## orthorhombic CsRb2KS4 (No. 25)
r2SCAN+rVV10 results
crystal density: 2.66 g/cm³
decomposition energy (negative if stable): 29 meV atom⁻¹
cohesive energy: 3.05 eV per atom

## cubic FeCo (No. 227)
DFT-r2SCAN results
crystal density: 8.40 g/cm³
decomposition energy (negative if stable): 120 meV atom⁻¹
cohesive energy: 4.79 eV per atom
N(EF): 0.64 per eV per atom
experiment: FeCo (phase not stated): density = 8031 kg/m³

## tetragonal RbKLaNbO5 (No. 129)
DFT-r2SCAN results
crystal density: 4.62 g/cm³
decomposition energy (negative if stable): -5 meV atom⁻¹
cohesive energy: 5.80 eV per atom

## KClO4 (Pnma)
DFT-r2SCAN results
crystal density: 2.57 g/cm³
decomposition energy (negative if stable): 28 meV atom⁻¹
cohesive energy: 2.99 eV per atom
experiment: density = 2.52 g/cm³ (rhombic, 283 K)

## tetragonal GdIr2GeSi (No. 107)
DFT-r2SCAN results
crystal density: 12.47 g/cm³
decomposition energy (negative if stable): -9 meV atom⁻¹
cohesive energy: 6.36 eV per atom
N(EF): 0.28 per eV per atom

## triclinic BaCaP2S6 (No. 2)
DFT-PBE results
crystal density: 2.86 g/cm³
cohesive energy: 4.03 eV per atom

## monoclinic HgAu2SeS (No. 8)
r2SCAN+rVV10 results
crystal density: 9.71 g/cm³
decomposition energy (negative if stable): 17 meV atom⁻¹
cohesive energy: 2.95 eV per atom

## trigonal Si2O3ClF (No. 143)
optB86b-vdW results
crystal density: 1.98 g/cm³
decomposition energy (negative if stable): 32 meV atom⁻¹

## K4ZnCrSe4 (Cmme)
DFT-PBE results
crystal density: 3.20 g/cm³
decomposition energy (negative if stable): 63 meV atom⁻¹
cohesive energy: 2.83 eV per atom

## tetragonal Rb2WBr6 (No. 128)
r2SCAN+U+rVV10 results
crystal density: 4.81 g/cm³
decomposition energy (negative if stable): -88 meV atom⁻¹

## ScNbS2Br5 (C2/m)
r2SCAN+D4 results
crystal density: 4.02 g/cm³
decomposition energy (negative if stable): 3 meV atom⁻¹

## K2BiNbO6 (Amm2)
DFT-r2SCAN results
crystal density: 5.71 g/cm³
decomposition energy (negative if stable): 42 meV atom⁻¹
cohesive energy: 4.74 eV per atom

## Rb5NaSe3 (Amm2)
r2SCAN+rVV10 results
crystal density: 3.64 g/cm³
decomposition energy (negative if stable): 25 meV atom⁻¹
cohesive energy: 2.74 eV per atom

## hexagonal YbIrSn (No. 189)
DFT-r2SCAN results
crystal density: 12.86 g/cm³
decomposition energy (negative if stable): 7 meV atom⁻¹
cohesive energy: 4.90 eV per atom
N(EF): 0.93 per eV per atom

## BaMgB2O5 (C2)
DFT-r2SCAN results
crystal density: 3.70 g/cm³
decomposition energy (negative if stable): 23 meV atom⁻¹
cohesive energy: 6.28 eV per atom

## chalcopyrite AgGaS2 (No. 122)
r2SCAN+rVV10 results
crystal density: 4.73 g/cm³
decomposition energy (negative if stable): -73 meV atom⁻¹
experiment: density = 4.72 g/cm³ (chalcopyrite, X-ray)